{"compound": "5-layer stack of BN in Ab Ca Ab Ba Ab stacking", "system": "stacking listed bottom to top, anions in uppercase", "method": "LDA", "remark": "not checked against measurements; the LDA lacks long-range dispersion", "Eb per interface [meV Å⁻²]": 10.16}
{"compound": "bilayer WSe2 (0° twist, sliding from AbA BcB to AbA CaC)", "system": "anion sites in capitals, lowest plane first, at a biaxial strain of +1%", "method": "rev-vdW-DF2", "remark": "not checked against measurements; sensitive to the choice of valence shells", "interlayer binding energy per unit area [meV Å⁻²]": 22.11, "interlayer sliding barrier [meV per unit cell]": 17.15, "energy barrier per unit area for interlayer sliding [meV Å⁻²]": 1.784, "maximum lateral force per unit area during interlayer sliding [MPa]": 470}
{"compound": "antiparallel bilayer of MoS2 sliding from AbA BaB to AbA CbC stacking", "system": "stacking listed bottom to top, anions in uppercase", "method": "LDA", "remark": "not checked against measurements; the LDA lacks long-range dispersion", "Eb per unit area between layers stacked AbA BaB [meV Å⁻²]": 13.08}
{"compound": "5-layer stack of WS2 in AbA BaB CbC BaB AbA stacking", "system": "stacking listed bottom to top, anions in uppercase", "method": "r2SCAN+rVV10", "remark": "not checked against measurements", "Eb per interface [meV Å⁻²]": 22.52, "electrostatic potential jump from the vacuum below to the vacuum above [mV]": 0.0, "2D sheet polarization normal to the plane (positive toward the top) [pC/m]": 0.000}